Calculated properties

SiH2(NHtBu)2 adsorbed on hydroxylated rutile SnO2(110), with 4.7 terminal OH and 4.7 bridging OH per nm², coverage 0.58 per nm², reacted: its Si on 1 O, rearranged, and in the adsorbate 1 Si-H bond opened and 1 N-H bond formed, and in the surface 1 O-H bond opened and 1 O-H bond formed by rev-vdW-DF2//r2SCAN+rVV10 (remark: not checked against measurements; electrons probably enter the slab's conduction band, so it's sensitive to the cell and method; depends on the slab's thickness; other products may be lower) → reactive adsorption energy from the gas (negative if exothermic) -2.65 eV
adsorbed OH on β-Si$_{3}$N$_{4}$(0001) with surface Si–H and NH densities of 6.0 and 6.0 nm⁻², coverage 0.67 per nm², reacted: its O on 1 Si, H came loose from the slab, and in the surface 1 Si-H bond opened by ωB97M-V//r2SCAN+rVV10 (remark: not checked against measurements; other products may be lower) → reactive adsorption energy from the gas (negative if exothermic) -1.67 eV
SiH2(NHtBu)2 adsorbed on fluorinated bixbyite In2O3(111), with 3.4 bridging F per nm², coverage 0.56 per nm², reacted: split into SiC8H21N2 (on In and O) and H (on O), 1 Si-H bond opened by r2SCAN+rVV10 (remark: not checked against measurements; electrons probably enter the slab's conduction band, so it's sensitive to the cell and method; other products may be lower) → reactive adsorption energy from the gas (negative if exothermic) -2.70 eV
GaEt3 adsorbed on bare AlN(10-10), coverage 1.08 per nm², reacted: split into GaC4H10 (on Al and N) and C2H5 (on Al), 1 Ga-C bond opened by ωB97M-V//r2SCAN+rVV10 (remark: not checked against measurements; other products may be lower) → reactive adsorption energy from the gas (negative if exothermic) -3.28 eV
O$_{2}$ adsorbed on a bare TiC(100) slab, coverage 0.82 per nm², reacted: split into 2 × O (on C and Ti), 1 O-O bond opened by r2SCAN+rVV10 (remark: this method missed its lab check; other products may be lower) → reactive adsorption energy from the gas (negative if exothermic) -5.13 eV
Si2Cl6 adsorbed on hydroxylated monoclinic HfO2(-111), with 2.3 terminal OH, 2.3 bridging OH and 2.3 H2O per nm², coverage 0.76 per nm², reacted: split into Si2Cl4 (on O) and 2 × Cl (on Hf), 2 Si-Cl bonds opened by RPBE-D3//r2SCAN+rVV10 (remark: not checked against measurements; other products may be lower) → reactive adsorption energy from the gas (negative if exothermic) -1.95 eV
HBr adsorbed on zinc-blende ZnS(110), with one H2S for each top Zn, a third of them split into SH and H, coverage 0.82 per nm², reacted: split into Br (on Zn) and H (on S), 1 Br-H bond opened by HSE06-D3//r2SCAN+rVV10 (remark: not checked against measurements; other products may be lower) → reactive adsorption energy from the gas (negative if exothermic) -0.73 eV
SiH$_{2}$Cl$_{2}$ adsorbed on the hydroxylated (0001) surface of α-Al$_{2}$O$_{3}$ carrying 5.1 terminal and 5.1 bridging OH per nm², coverage 0.73 per nm², reacted: split into SiOH3Cl (with OH from the surface, unbound) and Cl (on Al), 1 Si-Cl bond opened by HSE06-D3//r2SCAN+rVV10 (remark: not checked against measurements; other products may be lower) → reactive adsorption energy from the gas (negative if exothermic) -1.35 eV
SiH$_{2}$I$_{2}$ on the bare (110) surface of rutile TiO$_{2}$, coverage 0.87 per nm², reacted: split into SiH2I (on O and Ti) and I (on Ti), 1 I-Si bond opened by HSE06-D3//r2SCAN+rVV10 (remark: not checked against measurements; depends on the slab's thickness; other products may be lower) → reactive adsorption energy from the gas (negative if exothermic) -2.66 eV
adsorbed SiH$_{2}$I$_{2}$ on the Si$_{0.5}$Ge$_{0.5}$(100)-2×1 surface with singly Cl-terminated dimers (one Cl per dimer atom), coverage 0.82 per nm², reacted: split into SiH2ClI (with Cl from the surface, unbound) and I (on Ge), 1 I-Si bond opened by RPBE-D3//r2SCAN+rVV10 (remark: not checked against measurements; one random arrangement of the alloy; other products may be lower) → reactive adsorption energy from the gas (negative if exothermic) -0.66 eV
enol tautomer of hexafluoroacetylacetone adsorbed on the bare MgO(100) surface, coverage 0.71 per nm², reacted: split into C5HO2F6 (on Mg) and H (on O), 1 O-H bond opened by ωB97M-V//r2SCAN+rVV10 (remark: not checked against measurements; other products may be lower) → reactive adsorption energy from the gas (negative if exothermic) -2.17 eV
SiF$_{4}$/TiN(111) (Ti-terminated, clean), coverage 1.08 per nm², reacted: split into SiF3 (on Ti) and F (on Ti), 1 Si-F bond opened by rev-vdW-DF2 (remark: the same calculation in r2SCAN+rVV10 missed its lab check; other products may be lower) → reactive adsorption energy from the gas (negative if exothermic) -2.98 eV